First-principles data

According to LDA, a (100) film of titanium silicide TiSi (about 7 Å thick) has a work function of 4.1 eV.
According to PBEsol, the (100) surface of tetragonal yttrium nickel phosphide YNi2P2 in I4/mmm, No. 139 (5.7 Å film) has a density of states within about 0.2 eV of the Fermi level of 0.586 states/eV per atom.
At the PBE level, the (100) surface of tetragonal Y-Al compound Y3Al2 in P42/mnm, No. 136 (4.1 Å film) shows a work function of 3.2 eV.
At the PBE level, a (11-20) film of AlBN2 (about 9 Å thick ({110} on the underlying cubic axes), with P for the outermost N) shows a calculated smallest direct gap of 1.930 eV.
According to PBE0@PBE, the (001) surface of monoclinic Ge2 Si3 in C2/m, No. 12 (10.6 Å film, hydrogen-capped) has an ionization energy of 5.5 eV.
According to PBE+D3(BJ), CuGaI4 in C2/m has a lattice constant a of 13.53 Å, a lattice constant b of 3.986 Å, a lattice constant c of 6.927 Å and a β of the conventional cell of 99.65 °.
At the PET-OMAD-S (machine-learned potential) level, orthorhombic As1 Ga2 P1 in Pmn21, No. 31 shows a bulk modulus of 70 GPa.
According to PBE, a Va_Hf⁰ center in scheelite-type HfGeO4 (24-atom cell, from the pure elements) has a defect formation energy of 16.8 eV.